Computed values

Formula & Symmetry & System & Method & Result \\
\hline
BiSbSTeSe & Cm & +2% biaxial strain in the (100) plane & r2SCAN+D3(BJ) & E(ε) − E(0) 5.119 meV per atom; average in-plane stress (σxx + σyy)/2 (tensile > 0) 1.325 GPa \\
NdTeF & Cmme & - & PBEsol+U & maximum atom-resolved spin moment 2.942 μB \\